According to r2SCAN meta-GGA, ZnCd2Se3 (Cc, #9) has a mean distance d_avg of the 4 nearest atoms from the Zn site of 2.465 angstrom.

At the r2SCAN meta-GGA level, ordered ZnS0.25Se0.75 (Cm, #8) shows a mean distance d_avg of the 4 nearest atoms from the Zn site of 2.425 angstrom.